Simulation summary

With DD-PBE0 on HSE06 geometries, we obtain for the Nb–vacancy complex (Nb_Hf–V_O) in monoclinic hafnia (charge 0, spin 1/2, on the O site with 4 Hf at a mean 2.20 Å, about C1 symmetry, nucleus: Hf with 6 O at 2.03 to 2.24 Å, 3.41 Å from the atom with the most spin) (remark: hardly checked against measurements for such a metal; the isotropic part lacks core polarization) an isotropic hyperfine coupling constant of ¹⁷⁷Hf of -11.0 MHz and an axial part (A∥ − A_iso)/2 of the ¹⁷⁷Hf hyperfine tensor of 0.88 MHz.